DFT results

Crystal; Symmetry; Case; Theory; Remark; Result
CdMg3O4; Pmn21, No. 31; copper dopant on a cadmium site (Cu_Cd), 1 in 4; BEEF-vdW; -; "calculated widest gap near the Fermi level 1.305 eV; calculated gap between filled and empty levels 0.183 eV"
TaAs(10-10) surface; P63/mmc, No. 194; 14.4 Å film; HSE06; doubtful: it includes the strain energy of another functional's geometry; surface energy 1.74 J/m2
ZnPbSeTe; -; thallium dopant on a lead site (Tl_Pb) in a sheet, 1 in 9; r2SCAN+rVV10; doubtful: the moment doesn't fit the electron count, so bands are partly filled on this k-mesh; "net spin moment of the cell 0.500 μB; largest spin moment on one atom 0.071 μB"
Pt2Se3S; P-3m1, No. 164; -; PET-OMat-S (machine-learned potential); doubtful: it includes the strain energy of another functional's geometry; energy of mixing from PtS2 and PtSe2 in the P-3m1 structure 9.310 meV/atom
UB2O6; -; beryllium dopant on a boron site (Be_B) in a sheet, 1 in 6; HSE06; -; "calculated widest gap near the Fermi level 3.339 eV; net spin moment of the cell 1 μB; largest spin moment on one atom 0.432 μB"
Ni9VMg2; P4/mmm, No. 123; titanium dopant on a vanadium site (Ti_V), 1 in 4; r2SCAN+rVV10; doubtful: it includes the strain energy of another functional's geometry; substitution energy -0.76 eV
ZnMg3O4; C2/c, No. 15; lithium dopant on a magnesium site (Li_Mg) (site 2 of 2), 1 in 12; HSE06; doubtful: the k-mesh, or the interpolation on it, may be too coarse; "calculated widest gap near the Fermi level 4.822 eV; calculated gap between filled and empty levels 0.000 eV; net spin moment of the cell 0.500 μB; largest spin moment on one atom 0.048 μB"
TiNbC; R-3m; neutral Ti vacancy, 24-atom cell; PBEsol; -; density of states within about 0.4 eV of the Fermi level 0.633 states/eV per atom
Zn3Cu3Au2; Pmmm, No. 47; nickel dopant on a copper site (Ni_Cu) (next to 4 Au, 4 Cu and 4 Zn), 1 in 12; SevenNet-0 (machine-learned potential); -; substitution energy 0.03 eV
NiMgSi(100) surface; P4/nmm, No. 129; 5.8 Å film; MVS; doubtful; density of states within about 0.2 eV of the Fermi level 0.424 states/eV per atom
Sc2Co2GeSi; P4mm; -; MACE-MPA-0 (machine-learned potential); -; bulk modulus 103 GPa
Mo3WSe8; P-6m2, No. 187; chlorine dopant on a selenium site (Cl_Se) (site 2 of 4), 4.17% Cl; r2SCAN+D3(BJ); -; "calculated widest gap near the Fermi level 0.657 eV; calculated gap between filled and empty levels 0.000 eV"